DFT results

With LDA, we obtain for the (010) surface plane of KGeF₃ (space group #11) (11.2 Å slab) (remark: doubtful: it includes the strain energy of another functional's geometry) a surface energy of 0.3 J/m2.
With WC, we obtain for the (010) surface of LiAs (space group P21/c) (10.5 Å film) a surface energy of 0.7 J/m2.
Calculations on the (110) surface plane of TiTaW₂ (space group #216) (4.5 Å slab) with AM05 (remark: doubtful: it includes the strain energy of another functional's geometry) yield a surface energy of 3.0 J/m2.
Calculations on the (010) surface plane of Zr₅CN₄ (space group #71) (6.9 Å slab) with PBEsol yield a surface energy of 1.6 J/m2.
Calculations on the (110) surface of W2MoGe3Si3 (space group I4mm) (4.6 Å film) with PBEsol yield a surface energy of 2.1 J/m2.
Calculations on the (11-20) surface plane of Ti₃AsSe₃ (space group #176) (9.8 Å slab) with PET-OMat-S (machine-learned potential) yield a surface energy of 0.9 J/m2.
With r2SCAN, we obtain for the (10-10) surface plane of Zn₂Al₇ (space group #162) (8.5 Å slab) a surface energy of 0.9 J/m2.
Calculations on the (110) surface plane of Ti₂NiAu (space group #99) (8.9 Å slab) with HSE06 (remark: doubtful: it includes the strain energy of another functional's geometry) yield a surface energy of 1.7 J/m2.
With HSE06, we obtain for the (110) surface of Ta3Mo2Fe (space group P4/mmm) (8.9 Å film) (remark: doubtful: it includes the strain energy of another functional's geometry) a surface energy of 2.8 J/m2.
With MACE-MPA-0 (machine-learned potential), we obtain for the (100) surface plane of PrB₄ (space group #127) (3.6 Å slab) a surface energy of 1.7 J/m2.
Calculations on the (100) surface plane of W₄Mn (space group #87) (10.3 Å slab) with r2SCAN+rVV10 (remark: doubtful: it includes the strain energy of another functional's geometry) yield a surface energy of 3.8 J/m2.
Calculations on the (11-20) surface plane of Ca₂LuSbO₆ (space group #148) (11.4 Å slab) with PBEsol+D3 (remark: doubtful: it includes the strain energy of another functional's geometry) yield a surface energy of 1.5 J/m2.
Calculations on the (010) surface plane of Ag₂Zn₂TeO₆ (space group #12) (13.8 Å slab) with r2SCAN+D3(BJ) yield a surface energy of 0.9 J/m2.
Calculations on the (110) surface plane of Te (space group #221) (8.9 Å slab) with WC (remark: doubtful: it includes the strain energy of another functional's geometry) yield a surface energy of 0.4 J/m2.
With PBEsol+D3(BJ), we obtain for the (110) surface plane of LiHTe (space group #26) (7.4 Å slab) (remark: doubtful: it includes the strain energy of another functional's geometry) a surface energy of 0.3 J/m2.
With r2SCAN+SOC, we obtain for the (100) surface plane of Cs₂HfCl₄Br₂ (space group #12) (19.1 Å slab) (remark: doubtful: it includes the strain energy of another functional's geometry) a surface energy of 0.1 J/m2.